Calculated properties

Compound	Space group	System	Method	Remark	Result
tetragonal La1 Sn2 Y1	P4/mmm	-	HISS	-	density of states N(E) averaged over approximately E$_{F}$ ± 0.2 eV 0.671 states/eV per atom; second-order elastic constant C$_{11}$ 66.00 GPa; second-order elastic constant C$_{12}$ 78.88 GPa; second-order elastic constant C$_{13}$ 33.00 GPa; second-order elastic constant C$_{33}$ 116.9 GPa; second-order elastic constant C$_{44}$ 9.18 GPa
fluorite-type cobalt disilicide	Fm$\bar{3}$m	(111) biaxial strain, ε = +1%	LDA (VWN)	-	density of states N(E) averaged over approximately E$_{F}$ ± 0.2 eV 0.350 states/eV per atom; average v$_{F}$ 7.367 10⁵ m/s
CaF2-type platinum dialuminide	-	under uniaxial strain of -2.4% in the [001] direction	r2SCAN	-	density of states N(E) averaged over approximately E$_{F}$ ± 0.2 eV 0.376 states/eV per atom; average v$_{F}$ 10.31 10⁵ m/s; strain energy 3.193 meV atom⁻¹; uniaxial stress (tension positive) -2.528 GPa
InBi	P4/nmm	+2.4% biaxial strain in the (001) plane	rev-vdW-DF2	doubtful	density of states N(E) averaged over approximately E$_{F}$ ± 0.2 eV 0.370 states/eV per atom; strain energy 6.280 meV atom⁻¹
tetragonal Al2 Sc3 Zn1	P4/mmm	(110) biaxial strain, ε = -3%	rSCAN	-	density of states N(E) averaged over approximately E$_{F}$ ± 0.2 eV 0.499 states/eV per atom
orthorhombic Mo1 W3	Immm	(010) biaxial strain, ε = -2%	SCAN+rVV10	-	density of states N(E) averaged over approximately E$_{F}$ ± 0.2 eV 0.454 states/eV per atom; average v$_{F}$ 8.030 10⁵ m/s; strain energy 24.61 meV atom⁻¹; mean in-plane stress (negative in compression) -12.82 GPa
Zn3C	R-3m	-	BEEF-vdW	-	density of states N(E) averaged over approximately E$_{F}$ ± 0.2 eV 0.300 states/eV per atom; average v$_{F}$ 8.248 10⁵ m/s
orthorhombic Au3 B1 Mg1	Amm2	-	r2SCAN	-	density of states N(E) averaged over approximately E$_{F}$ ± 0.2 eV 0.322 states/eV per atom; free-carrier plasma energy averaged over all directions 6.380 eV; product of resistivity and electron mean free path, averaged over directions 11.87 10⁻¹⁶ Ω m²
tetragonal B2 C2 Sc1	I4/mcm	-	LAK	-	density of states N(E) averaged over approximately E$_{F}$ ± 0.2 eV 0.205 states/eV per atom
rhombohedral Cr1 O2 V1	R$\bar{3}$m	fixed VMoO$_{2}$ cell	r2SCAN	-	density of states N(E) averaged over approximately E$_{F}$ ± 0.2 eV 0.575 states/eV per atom; average v$_{F}$ 3.828 10⁵ m/s; degree of spin polarisation around E$_{F}$ 36.11 %; maximum site-projected spin moment 2.718 Bohr magnetons
orthorhombic Al3 In1 Ti2	Cmmm	-	HSE06	-	density of states N(E) averaged over approximately E$_{F}$ ± 0.2 eV 0.305 states/eV per atom
cubic Cu1 Ni4 W1	F$\bar{4}$3m	-	r2SCAN+SOC	-	density of states N(E) averaged over approximately E$_{F}$ ± 0.2 eV 0.897 states/eV per atom
A15 vanadium-gallium	-	-	HSE06	-	density of states N(E) averaged over approximately E$_{F}$ ± 0.2 eV 1.209 states/eV per atom
tetragonal As3 Ga1 P2 Sb4	I$\bar{4}$m2	-	r2SCAN	-	density of states N(E) averaged over approximately E$_{F}$ ± 0.2 eV 0.318 states/eV per atom
trigonal C1 Ge2 Si5	P3m1	shear strain of +0.75% between the [11$\bar{2}$0] and [1$\bar{1}$00] directions	rSCAN	-	density of states N(E) averaged over approximately E$_{F}$ ± 0.2 eV 0.056 states/eV per atom
tetragonal P2 Ti2 Y1 Zr1	I4mm	-	PBEsol+U+SOC	-	density of states N(E) averaged over approximately E$_{F}$ ± 0.2 eV 0.754 states/eV per atom